DFT-HSE06 gives Cd incorporated on the Pd sublattice (next to 8 Pd and 4 Sn) in tetragonal SnAgPd2 [P4/mmm, no. 123] (1/16 substitution) (remark: doubtful: it includes the strain energy of another functional's geometry) a substitution energy of 0.47 eV.